Calculated properties

orthorhombic C13H12S2 (space group P2_12_12, #18) by r²SCAN+rVV10 => electron mass parallel to the b-axis 3.3 m_0, a-axis electron effective mass 4.1 m_0, electron mass parallel to the c-axis 8.4 m_0
orthorhombic BaGeN2 (space group Cmce, #64) by r²SCAN => electron mass parallel to the b-axis 0.28 m_0, a-axis electron effective mass 0.38 m_0, electron mass parallel to the c-axis 0.49 m_0
tetragonal Zr2NiRuSb2 (space group I-42d, #122) by r²SCAN => mn* parallel to the (001) plane 0.66 m_0, electron mass parallel to the c-axis 1.3 m_0
monoclinic PdTeO4 (space group C2/c, #15) by r²SCAN => electron m* at 19° relative to the c axis 0.82 m_0, effective mass of conduction electrons along a direction inclined 19° to the reciprocal lattice vector a* 2.2 m_0, electron mass parallel to the b-axis 3.9 m_0
trigonal SrSiTeO6 (space group P-31c, #163) by r²SCAN => mn* parallel to the (001) plane 0.49 m_0, electron mass parallel to the c-axis 1.1 m_0
tetragonal Rb2RhCl2F4 (space group I4/mmm, #139) by r²SCAN => mn* parallel to the (001) plane 27 m_0
orthorhombic BiCuO2 (space group Immm, #71) by r²SCAN => electron mass parallel to the c-axis 0.32 m_0, electron mass parallel to the b-axis 0.41 m_0, a-axis electron effective mass 0.50 m_0
monoclinic Sn2SiS4 (space group Cm, #8) by r²SCAN+rVV10 => electron mass parallel to the b-axis 0.32 m_0, effective mass mn* for electrons 19° away from the a axis 0.55 m_0, electron effective mass me* at 19° from the (001) normal 0.81 m_0
Cs2Rb3AtO6 (space group C2/m) by r²SCAN => electron effective mass me* at 3° from the (001) normal 0.70 m_0, electron mass parallel to the b-axis 0.83 m_0, effective mass mn* for electrons 3° away from the a axis 0.85 m_0
tetragonal CsSrBr2Cl (space group P4/mbm, #127) by r²SCAN+rVV10 => mn* parallel to the (001) plane 0.38 m_0, electron mass parallel to the c-axis 0.41 m_0
monoclinic AgCd2GaSe4 (space group Cm, #8) by r²SCAN+rVV10 => electron mass parallel to the b-axis 0.050 m_0, electron m* at 9° relative to the c axis 0.12 m_0, effective mass of conduction electrons along a direction inclined 9° to the reciprocal lattice vector a* 0.14 m_0
trigonal ZnHfCl6 (space group P-31c, #163) by r²SCAN+rVV10 => mn* parallel to the (001) plane 1.9 m_0, electron mass parallel to the c-axis 9.6 m_0
monoclinic C16H13NO3S2 (space group P2_1, #4) by r²SCAN+rVV10 => electron mass parallel to the b-axis 3.8 m_0, effective mass mn* for electrons 3° away from the a axis 26 m_0
RbAg2Pb2F7 (space group Immm) by r²SCAN => electron mass parallel to the c-axis 0.45 m_0, a-axis electron effective mass 0.50 m_0, electron mass parallel to the b-axis 0.65 m_0
monoclinic Rb2LaYS4 (space group P2/m, #10) by r²SCAN+rVV10 => electron mass parallel to the b-axis 0.60 m_0, effective mass mn* for electrons 2° away from the a axis 0.62 m_0, electron effective mass me* at 2° from the (001) normal 0.75 m_0
triclinic C13H17ClN2O3S (space group P-1, #2) by r²SCAN+rVV10 => effective mass mn* for electrons 15° away from the a axis 8.6 m_0, electron effective mass at 18° from [110] 15 m_0
ScInSnI6 (space group P312) by r²SCAN+rVV10 => mn* parallel to the (001) plane 7.9 m_0, electron mass parallel to the c-axis 2.0 m_0
C5HF4N (space group Pnma) by r²SCAN+rVV10 => electron mass parallel to the b-axis 2.1 m_0, a-axis electron effective mass 2.5 m_0, electron mass parallel to the c-axis 5.7 m_0
V4O5(PO4)2 (space group P1) by r²SCAN+U => [1−10]-direction electron mass 0.91 m_0, electron effective mass at 15° from [110] 28 m_0
triclinic C10H16N4O2 (space group P-1, #2) by r²SCAN+rVV10 => electron effective mass at 9° from [101] 14 m_0, effective mass of electrons (20° from the normal to the a–c plane) 44 m_0
W3Te2Se4 (space group P3m1) by r²SCAN+rVV10 => mn* parallel to the (001) plane 0.32 m_0
Ba2AuP (space group R-3m) by r²SCAN+rVV10 => mn* parallel to the (001) plane 0.37 m_0, electron mass parallel to the c-axis 0.31 m_0
Rb2LiBrF6 (space group Pmmn) by r²SCAN => a-axis electron effective mass 0.92 m_0, electron mass parallel to the b-axis 2.3 m_0, electron mass parallel to the c-axis 7.0 m_0
rhombohedral Rb2U3IrO12 (space group R-3m, #166) by r²SCAN => mn* parallel to the (001) plane 13 m_0, electron mass parallel to the c-axis 4.4 m_0